crystal & symmetry & functional & elastic Debye temperature [K] \\
\hline
In4PAs2Sb & Pmm2 & MACE-MPA-0 (machine-learned potential) & 210.3 \\
K8Se3S & Pm-3m & r²SCAN & 201.7 \\
Hg2SeS & P-4m2 & PET-MAD-S 1.6 (machine-learned potential) & 146.1 \\
Sn2CSi9 & P3 & GFN1-xTB (tight binding) & 437.0 \\
Mo2WO9 & Cmmm & PET-OMAD-S (machine-learned potential) & 626.9 \\
Mg2AlInP2O10 & P2_1 & MACE-MPA-0 (machine-learned potential) & 424.5 \\
In3GaSb4 & Cm & GGA-PBE & 197.7 \\
MgCd3ZnTe5 & R3m & GGA-PBEsol & 171.8 \\
ScSi2NbTe8 & Cm & PET-OMAD-S (machine-learned potential) & 194.6 \\
Rb2Sn4Cl5Br5 & Cm & GGA-PBEsol & 166.8 \\
AlCo3 & Pm-3m & EAM (force field) & 670.8 \\
SnSi2CGe2 & Imm2 & PET-OMat-S (machine-learned potential) & 418.8 \\
Zn4Se2STe & Pmm2 & PET-MAD-S 1.6 (machine-learned potential) & 277.4 \\
Cd5ZnP2BiAs & Amm2 & PET-OMat-S (machine-learned potential) & 167.4 \\
Cd8TeS3Se4 & R3m & Stillinger-Weber (force field) & 267.4 \\
Mg2CdZnO4 & P3m1 & GGA-PBE & 400.1 \\